DFT results

crystal  system  functional  remark  result
bare amorphous InGaZnO4  C atom (in CH3; bonded to 3 H, and to In of the surface) of reacted AlMe3 (split into C2H6Al (on O and Zn) and CH3 (on In)), coverage 0.86 per nm²  HSE06 ΔSCF on r2SCAN+rVV10 geometries  not checked against measurements; one small patch, and a learned potential made the glass; other products may be lower  C 1s core-level shift (CLS) referenced to C coordinated by 3 H and Al in the free AlMe3 molecule 0.08 eV
amorphous SiO2 with 4.1 Si-CH3 groups/nm²  Al atom (bonded to 2 C and Cl, and to O of the surface) of intact adsorbed AlMe2Cl, coverage 0.69 per nm²  HSE06 ΔSCF on r2SCAN+rVV10 geometries  not checked against measurements; one small patch, and a learned potential made the glass  Al 2p3/2 binding energy shift relative to Al bonded to 2 C and Cl in gas-phase AlMe2Cl -2.24 eV